Task: estimate the LDA result for HfSiO4 [I41/amd] (+2% biaxial strain in the (110) plane, other dimensions held).
Answer: energy relative to the unstrained cell 13.56 meV/atom and mean in-plane stress, positive in tension 10.73 GPa

Task: estimate the HSE result for χ-Co3W ((0001) plane strained biaxially by -1%) (remark: doubtful).
Answer: energy relative to the unstrained cell 4.673 meV/atom and mean in-plane stress, positive in tension -6.731 GPa